{"compound": "ScInAl2N4", "space_group": "R3m", "system": "+1.5% biaxial strain in the (0001) plane", "method": "PBEsol", "average volume per atom [Å³ per atom]": 10.3}
{"compound": "W2IrPt", "space_group": "No. 65", "method": "PET-OMAD-S (machine-learned potential)", "average volume per atom [Å³ per atom]": 14.9}